single Au adatom on Si(111), with one CH3 on each top Si atom, before reaction with the surface; rev-vdW-DF2 (remark: the same calculation in r2SCAN+rVV10 missed its lab check; may include a change of the surface itself); atomic binding energy to the surface, referenced to the atom in vacuum (positive if bound): 0.43 eV